Calculated properties

rhombohedral LiScSn<sub>2</sub>O<sub>6</sub> [R3]
functional: G0W0+BSE
refractive index at 589 nm with excitons: 2.184

trigonal GaYN<sub>2</sub> [P-3m1]
functional: HSE06+BSE
refractive index at 589 nm with excitons: 2.787